tetragonal ScCu2 in #139 | GGA-PBEsol | density: 6.56 g/cm^3 | energy relative to the most stable decomposition products: -10 meV/atom | DOS(EF): 0.39 per eV per atom